compound  space group  theory  remark  NbW₂S₆–NbMo₂S₆ mixing energy (Cm endmembers as reference) [meV atom⁻¹]
NbMoWS6  P1  MACE-MPA-0 (machine-learned potential)  doubtful: it includes the strain energy of another functional's geometry  1.741